Computed values

crystal; system; method; remark; Δz_frag at t = 115.82 fs [Å]; Δz_frag at t = 140.09 fs [Å]; Δz_frag at t = 163.88 fs [Å]; Δz_frag at t = 188.2 fs [Å]; Δz_frag at t = 215.06 fs [Å]; Δz_frag at t = 243.98 fs [Å]
hydroxylated monoclinic HfO2(001), with 7.6 bridging OH per nm², then modified (added HF: 0.9 per nm²); recoil ejection of HfF from the surface, kick along the outward normal to the group HfF as a whole, which has 6 Hf-O bonds to the surface and whose Hf lies 1.90 Å below the highest atom, 1.06 nm² cell at 0 K, one trajectory after a recoil of 18.02 eV, the departing fragment being the kicked atoms with any ligands that hung on them, less any that have broken away; r2SCAN molecular dynamics; may be off, as the trajectory didn't conserve energy well; 3.51; 4.03; 4.52; 5.00; 5.50; 6.01